DFT results

| Compound | Symmetry | Case | Functional | Remark | Ionization potential (IP) [eV] | experimental value |
|---|---|---|---|---|---|---|
| triclinic Te3SeO8(001) surface | P-1 | outermost layer O, subsurface Se, from the bulk band edges | r²SCAN+rVV10 | - | 6.30 | - |
| triclinic K3NS2O6·H2O(010) surface | P-1 | outermost layer OH, subsurface O, from the bulk band edges | DFT (r2SCAN) | - | 5.89 | - |
| tetragonal Zn5TeSe4(001) surface | I-4m2 | outermost layer half a plane of Zn, subsurface Se, Zn, Se, Zn, Se, Zn and Te, from the bulk band edges | hybrid DFT (HSE06) | - | 5.65 | - |
| monoclinic VOF3(010) surface | P2_1/c | outermost layer O, subsurface F and F, from the bulk band edges | hybrid DFT (HSE06) | - | 11.16 | - |
| tetragonal Cu2GaAlS4(110) surface | I-4 | outermost layer CuGaS2, subsurface CuAlS2, from the bulk band edges | hybrid DFT (HSE06) | - | 6.15 | - |
| orthorhombic LiGe2N3(100) surface | Cmc2_1 | outermost layer N, subsurface Ge, from the bulk band edges | hybrid DFT (HSE06) | - | 7.58 | - |
| orthorhombic BaMgH4(001) surface | Cmcm | outermost layer half a plane of H, subsurface BaMgH, from the bulk band edges | DFT (r2SCAN) | - | 4.59 | - |
| Ca3ZnO4 | P4/mmm | (112) surface, ending in CaO over CaZnO2, from the bulk band edges | DFT (r2SCAN) | - | 4.09 | - |
| cubic Mg(NO3)2(100) surface | Pa-3 | outermost layer half a plane of Mg, subsurface O, from the bulk band edges | hybrid DFT (HSE06) | - | 9.41 | - |
| orthorhombic TbFeO3(001) surface | Pnma | outermost layer 2 O, subsurface O, from the bulk band edges | hybrid DFT (HSE06) | 4f levels left out | 6.54 | - |
| tetragonal MnAlSi(001) surface | I4mm | outermost layer Al, subsurface Mn, from the bulk band edges | DFT (r2SCAN) | - | 3.57 | - |
| AgMnPO4 | P-1 | (011) surface, ending in 2 O over 2 O and Ag2MnP2, from the bulk band edges | hybrid DFT (HSE06) | - | 6.52 | - |
| monoclinic Cd2Si2AsP3(100) surface | C2 | outermost layer half a plane of AsP, subsurface CdSi, from the bulk band edges | hybrid DFT (HSE06) | - | 5.91 | - |
| BaCaCoN2 | C2/m | (100) surface, ending in N over Ba, from the bulk band edges | hybrid DFT (HSE06) | The ionisation energy lies outside the usual range, so it may be wrong | 2.54 | - |
| Ba3Sc2WO9 | P-3m1 | (10-11) surface, ending in ScO2 over BaO, from the bulk band edges | DFT (r2SCAN) | - | 4.36 | - |
| monoclinic Sr3Fe2O8(110) surface | C2/m | outermost layer half a plane of Sr, subsurface Sr and O, from the bulk band edges | DFT (r2SCAN) | - | 3.47 | - |
| luzonite-type In3GaAs4(210) surface | P-43m | outermost layer As, subsurface 2 In, from the bulk band edges | r²SCAN+rVV10 | - | 4.83 | - |
| Cs2Al2As2O7 | Imm2 | (010) surface, ending in AlO over As, from the bulk band edges | DFT (r2SCAN) | - | 6.35 | - |
| CdGeO3 ilmenite(0001) surface | - | outermost layer Cd, subsurface 3 O, from the bulk band edges | DFT (r2SCAN) | - | 5.79 | - |
| hexagonal MoSi2(10-10) surface | - | outermost layer half a plane of Si, subsurface Mo, from the bulk band edges | DFT (r2SCAN) | - | 4.22 | - |
| monoclinic Pr(HF)(BF4)2F(001) surface | P2_1/m | outermost layer half a plane of F, subsurface F, from the bulk band edges | DFT (r2SCAN) | 4f levels left out | 11.30 | - |
| tetragonal CuIn2AsTe2(116) surface | I-4m2 | outermost layer Te, subsurface CuIn2As, from the bulk band edges | hybrid DFT (HSE06) | - | 5.11 | - |
| rhombohedral LaInPO(01-15) surface | R-3m | outermost layer O, subsurface In, from the bulk band edges | hybrid DFT (HSE06) | - | 4.31 | - |
| triclinic La5Gd3O12(01-1) surface | P1 | outermost layer LaO2, subsurface LaGdO2 and O, from the bulk band edges | hybrid DFT (HSE06) | - | 5.19 | - |
| tetragonal KSn2Br5(001) surface | I4/mcm | outermost layer half a plane of K, subsurface 2 Br, from the bulk band edges | r²SCAN+rVV10 | - | 5.27 | - |
| orthorhombic Rb2RuO4(101) surface | Pnma | outermost layer 2 O, subsurface Rb, from the bulk band edges | DFT (r2SCAN) | - | 4.02 | - |
| tetragonal MgZnTe2(102) surface | I-42d | outermost layer Te, subsurface Mg2Zn2Te2, from the bulk band edges | r²SCAN+rVV10 | - | 5.74 | - |
| CsI4 | P21/c | (001) surface, ending in CsI over I, from the bulk band edges | r²SCAN+rVV10 | - | 5.50 | - |
| zinc-blende CdSe | F-43m | (100) surface, ending in half a plane of Cd over Se, from the bulk band edges | hybrid DFT (HSE06) | - | 5.94 | CdSe (phase not stated): ionisation energy 6.62 eV (photothreshold) |
| melilite-type Sr2MnSi2O7(110) surface | - | outermost layer SiO, subsurface 2 O, from the bulk band edges | hybrid DFT (HSE06) | - | 5.64 | - |
| rhombohedral TeSe2(0001) surface | R-3m | outermost layer Se, subsurface Te, from the bulk band edges | hybrid DFT (HSE06) | - | 5.55 | - |
| ZnIn4P4S | R3m | (11-20) surface, ending in ZnIn4P4S over ZnIn4P4S, from the bulk band edges | r²SCAN+rVV10 | - | 5.26 | - |